DFT results

Compound & Symmetry & System & Functional & Remark & Substitutional energy [eV] \\
\hline
HfZr2Se2Te4 & #1 & substitutional arsenic impurity at the tellurium site (site 1 of 4), 1 in 16 & DFT-r2SCAN & doubtful: it includes the strain energy of another functional's geometry & 0.82 \\